{"compound": "free-standing (101) slab of tetragonal (P42/nmc) ZrO2 with 6 cation layers", "system": "indexed on a 3.6 × 3.6 × 5.2 Å cell, 1×2 cell, bare, doped with 2 Y for Zr and 1 O vacancy per 91 Å² cell, dopants in the second cation layer", "method": "r2SCAN+rVV10", "remark": "not checked against measurements; the k-mesh can miss a band edge", "IP (surface near the dopants) [eV]": 6.79, "ionization potential on the side away from the dopants [eV]": 7.33, "electron affinity χ on the dopant side [eV]": 2.39, "surface electron affinity on the side of the slab furthest from the dopant atoms [eV]": 2.93, "calculated VBM–CBM gap (counting any surface states) [eV]": 4.4}
{"compound": "reaction Ir(EtCp)(cod)* → Ir(cyclo[C(CHCH3)CHCHCHCH])(cod)* + H* on Ir(111) precovered with 1.2 (EtCp) per nm²", "system": "1.61 nm² cell, cod: 1,5-cyclooctadiene", "method": "r2SCAN+rVV10//rev-vdW-DF2", "remark": "the same calculation in rev-vdW-DF2 missed its lab check on clean surfaces' barriers; the barrier may be too high, as the path starts above the reactants' lowest state; any barrier to entering the layer is left out", "ETS relative to the gas-phase reactant [eV]": -0.78}
{"compound": "cleavage of adsorbed cyclo[CH(SiH2)CHCHCHCH] into adsorbed cyclopentadienyl and adsorbed SiH2 on the mixed Co/Si-terminated CoSi(100) surface", "method": "harmonic transition-state theory on r2SCAN+rVV10//rev-vdW-DF2", "remark": "the same calculation in rev-vdW-DF2 missed its lab check on barriers; the slab's lower magnetic state isn't used", "log₁₀ of the forward rate constant kf (s⁻¹) at 200 °C": 4.7, "log₁₀ of the forward rate constant kf (s⁻¹) at 300 °C": 6.3, "log₁₀ of the forward rate constant kf (s⁻¹) at 400 °C": 7.5, "base-10 logarithm of the per-site reverse rate constant in s⁻¹ at 300 °C and unit coverages": 8.5}
{"compound": "gas-phase reaction cyclo[CH(CH(CH3)2)CH2CH2CH(CH3)CH2CH2] → cyclo[CH(CH(CH3)2)CH2CH2CH(CH3)CHCH] + H2", "method": "optB88-vdW//PBE0-D3(BJ)", "remark": "not checked against measurements", "reaction enthalpy at 298 K [kJ mol⁻¹]": 99.9}
{"compound": "the reaction MoI* + H* → Mo* + HI* on Si-terminated hexagonal MoSi2(10-11)", "method": "harmonic transition-state theory on RPBE//rev-vdW-DF2", "log10 of the forward rate constant in s⁻¹ at 200 °C, per site at unit coverages": -10.7, "log10 of the forward rate constant in s⁻¹ at 300 °C, per site at unit coverages": -6.3, "log10 of the forward rate constant in s⁻¹ at 400 °C, per site at unit coverages": -3.3, "base-10 logarithm of the per-site reverse rate constant in s⁻¹ at 300 °C and unit coverages": 12.3}
{"compound": "gas-phase dissociation ZnEt(NH2) → ZnEt + NH2", "method": "ωB97M-V//ωB97X-D3(BJ)", "remark": "not checked against measurements", "BDE(0 K) [eV]": 3.59}
{"compound": "hydroxylated (0001) surface of α-quartz SiO2 with 9.7 geminal Si-OH groups per nm²", "system": "etch step (*O)SiF3 + PF5(g) → *OPF4 + SiF4(g) (PF5 breaking the last Si-O back bond; once the site has reacted with 1 HF), 1.44 nm² surface cell", "method": "HSE06-D3(BJ)//r2SCAN+rVV10", "remark": "r2SCAN+rVV10 missed its lab check on barriers; other bonds change too; the saddle covers only part of the step", "reverse barrier height measured from the adsorbed product state [eV]": 1.14}
{"compound": "zinc- and zirconium-codoped wurtzite AlN, with 16.7% and 16.7% of cation sites occupied, respectively", "system": "(0001) film, equibiaxial strain 0%, one SQS realization, cell contents Al32Zn8Zr8N48", "method": "LDA", "remark": "the same calculation in r2SCAN+rVV10 missed its lab check", "k_t² [%]": 14.2}
{"compound": "amorphous InGaZnO4 generated with a cooling rate of 270 K/ps", "system": "O atom (bonded to 3 In and 1 Ga; 2.93 Å from the defect) at an O vacancy holding one H (charge -1; as H on metal; the missing O was bonded to 2 In and 1 Ga; nearest metals Zn at 1.7 Å, In at 2.0 Å, In at 2.5 Å, Zn at 3.0 Å and Ga at 3.5 Å)", "method": "LAK on r2SCAN geometries", "remark": "such values missed their lab check; a learned potential made the glass; it may ionize in a larger cell; metals trap two of the electrons, and in HSE06 such forms are almost never as stable as charge +1", "¹⁷O QCC (C_Q) [MHz]": -1.50}
{"compound": "clean TiN(100) surface", "system": "ordered monolayer of the carboxylic acid C11H5F17O2 (R-COOH → RCOO* + ½ H2, R = 1H,1H,2H,2H-perfluorodecyl), packing density 3.2 molecules/nm², 2 per supercell", "method": "BEEF-vdW on rev-vdW-DF2 geometries", "remark": "this kind of calculation missed its lab check; such changes were mostly too negative", "coating-induced work function change [eV]": 2.18}
{"compound": "hydroxylated (-111) surface of monoclinic HfO2 with 2.3 terminal OH/nm² and 2.3 bridging OH/nm²", "system": "band of the bend of OH bonded to Hf (3 modes per cell), cell area 1.3 nm²", "method": "PBEsol", "remark": "not checked against measurements; rough, from few k-points", "infrared intensity per cell, sum of the two in-plane polarizations [km/mol]": 260}
{"compound": "appearance of Br⁺ from gaseous LaBr2(NH2) under electron impact (co-products: LaBr(NH2) + 2 e⁻)", "method": "CCSD(T)//ωB97X-D3(BJ)", "remark": "not checked against measurements", "minimum energy thermochemically required for the reaction at 0 K [eV]": 16.39}
{"compound": "Mo", "space_group": "Im-3m, cubic", "system": "B–vacancy complex, exposed to B2H6 and H2 at 1 bar each, equilibrium vacancy population, compound formation suppressed", "method": "RPBE on rescaled r2SCAN geometries", "remark": "not checked against measurements; beyond the dilute limit, so only a formal value", "log10 of the boron solubility (atoms per host atom) at 800 °C": -1.6}
{"compound": "YPdZn", "space_group": "Pnma, orthorhombic", "system": "geometry optimized at the r²SCAN level, axis convention b < a < c", "method": "HSE06 + Boltzmann transport with a constant mean free path", "remark": "the same calculation in r2SCAN missed its lab check; so anisotropic that a polycrystal's value can lie far from the mean", "nH(295 K) from the magnitude of the mean Hall coefficient [×10²² cm⁻³]": 2.82, "ratio of Hall mobility to mean free path (in nm) at 295 K [cm²/Vs]": 1.37}
{"compound": "cubic ZnTe", "system": "substitutional silicon impurity at the zinc site (Si_Zn)", "method": "HSE06", "remark": "a charge may not be stable", "zero-phonon line (ZPL) for electron capture at q = +1 [eV]": 1.27, "lattice relaxation energy for electron capture by the +1 charge state [eV]": 0.49, "vertical emission energy for radiative electron capture by the +1 state [eV]": 0.78, "spectral width of the emission at T = 300 K (e⁻ capture, initial q = +1) [eV]": 0.38}
{"compound": "amorphous In-Ga-Zn-O (In:Ga:Zn = 3:2:1)", "system": "In atom (bonded to 5 O at 2.06 to 2.34 Å), quenched, defect-free, sample ID 2", "method": "LAK on r2SCAN geometries", "remark": "such values missed their lab check, which had only other elements; a learned potential made the glass", "quadrupole coupling constant C_Q of ¹¹⁵In [MHz]": -211}